First-principles data

Task: estimate the HSE06 ΔSCF result for a Si atom (bonded to 2 O at 1.64 to 1.66 Å, 1 Si at 2.31 Å and 1 Ge at 2.33 Å; bonded to the added O; 0.7 Å into the Si0.75Ge0.25 from the Si0.75Ge0.25/SiO2 interface at the channel's upper face) at a Si dangling bond (backed by one Ge, one O and one Si) with added OH (charge 0; 0.2 Å into the amorphous SiO2 from the Si0.75Ge0.25/SiO2 interface at the channel's upper face) in a stack of HfO₂/SiO₂ on (001) Si₀.₇₅Ge₀.₂₅ coherently strained to silicon (remark: atoms' shifts narrowly missed their lab check; one small model of the interface; the alloy is an ordered stand-in; the frozen core made Si's shifts 12% too large in test molecules).
Answer: EB(Si 2p, with defect) − EB(Si 2p, same atom without defect) 0.50 eV

Q: What does rev-vdW-DF2 with HSE06 band edges give for interstitial zinc (Znᵢ) in zircon (ZrSiO₄) (chemical potentials referenced to the elemental phases) (remark: a lower state may be missing; not checked against measurements)?
A: The formation energy for EF in the middle of the band gap is 2.55 eV and the most stable charge state with the Fermi level at midgap is 2 e.

Q: What does r²SCAN give for molybdenum interstitial in amorphous Ta₃N₅ (in charge state +6, EF = (E_VBM + E_CBM)/2, averaged over the most favourable site per cell) (remark: not checked against measurements; a learned potential made the glass)?
A: The heat of solution relative to bulk Mo is -2.71 eV and the solution energy relative to a free Mo atom is -8.33 eV.

Task: estimate the ωB97M-V/SMD//B3LYP-D4 with no outer waters and a literature proton hydration energy result for the protolytic equilibrium [Sr(C₃H₂O₄)(H₂O)₇] ⇌ H⁺ + [Sr(C₃H₂O₄)(OH)(H₂O)₅]⁻ + H₂O in aqueous medium (ligand, in any protonation state: malonate) (remark: this method missed its lab check; the method's mean absolute error on like measurements is 4.1 log units).
Answer: acid ionization constant (pK_a) at 25 °C 18.2 and ΔrG° at 25 °C 103.8 kJ/mol

Q: What does r2SCAN+rVV10 give for a single Ge adatom on bare GaN(10-10) (remark: this method missed its lab check on barriers; a lower site may have been missed; the adatom is metastable, as it's lower once it enters or rearranges the surface; assumes that the spin changes freely along the path)?
A: The Ed (hopping, easiest direction) is 0.468 eV.

Task: estimate the optB88-vdW//rev-vdW-DF2 result for the reaction Co(CH2CHCH2)(CO)3* + H* → Co(CO)3* + CH3CHCH2* on Co(0001) (remark: the same calculation in rev-vdW-DF2 missed its lab check; a ligand is bound by another atom than usual).
Answer: Ea relative to separately adsorbed reactants 1.18 eV

Task: estimate the HSE06 ΔSCF on r2SCAN geometries result for a substitutional strontium impurity at the hafnium site next to a substitutional sulfur impurity at the oxygen site (Sr_Hf–S_O) in monoclinic HfO₂ (charge -2, on the O site with 3 Hf at 2.04 to 2.14 Å, atom: Hf with 6 O at 2.03 to 2.23 Å and 1 S at 2.42 Å, 2.4 Å from the defect) (remark: such values missed their lab check, which had only other elements; the frozen core may make Hf's shifts 10 to 20% too large).
Answer: Hf 4f core-level binding energy shift from the defect-free crystal -0.69 eV

Q: What does HSE06 on r2SCAN geometries give for an O atom (bonded to 3 Ga; 2.92 Å from the defect) at interstitial H (charge -1; as H on metal; nearest metals Ga at 1.5 Å, Ga at 2.6 Å, Ga at 2.6 Å, Ga at 2.7 Å and Ga at 3.4 Å) in non-crystalline Ga₂O₃ (remark: such values missed their lab check; a learned potential made the glass; usually not the lowest form at this charge)?
A: The C_Q (e²qQ/h) of ¹⁷O is 5.16 MHz.

Task: estimate the B3LYP-D4/C-PCM result for the second transition state in the aqueous cleavage of the Si-N bond of Si(OSiH3)3-NHSiH3 (a cluster model of silicon oxynitride) by HO2⁻ (keeping its O-O bond) (3 further explicit waters, etchant at 1 mol/L, associative path; at this point: H transfer).
Answer: r(Si–N_leaving) 1.888 Å and magnitude of the imaginary vibrational frequency 933 cm-1

Task: estimate the PBEsol on r2SCAN geometries result for Au impurity in RhAl [#221] (chemical-potential range limited by precipitation of the pure elements or by vacancies forming spontaneously, without other compounds as competing phases) (remark: the same calculation in r2SCAN missed its lab check; this route is in doubt).
Answer: equilibrium activation energy for diffusion by the Rh vacancy mechanism, relative to its most stable site (Rh-rich limit) 7.23 eV and Al-rich equilibrium activation enthalpy of diffusion via V_Rh, with its most stable site as the zero of energy 3.20 eV

Task: estimate the B3LYP-D4/C-PCM result for the first transition state in the aqueous cleavage of the B-N bond of B(NH2)2-NHB(NH2)2 (a cluster model of boron nitride) by HF2⁻ (3 further explicit waters, etchant at 1 mol/L, associative path; at this point: B-F forms).
Answer: r(B–N_leaving) 1.438 Å, magnitude of the imaginary vibrational frequency 217 cm-1, length of the partially formed B-F bond 2.065 Å and angle between the forming bond and the leaving-group bond 103 degrees

Q: What does r²SCAN give for an O atom (bonded to 1 In and 2 Ga; to 2 In and 2 Ga without the defect; 2.84 Å from the defect) at an O vacancy holding one H (charge +1; as H on metal; the missing O was bonded to 1 In and 2 Ga; nearest metals Ga at 1.8 Å, Ga at 2.0 Å, In at 2.6 Å, In at 3.3 Å and In at 3.3 Å) in amorphous In-Ga oxide (In:Ga = 2:1) (remark: such values missed their lab check; a learned potential made the glass)?
A: The C_Q (e²qQ/h) of ¹⁷O is 4.08 MHz and the quadrupole asymmetry parameter η is 0.15.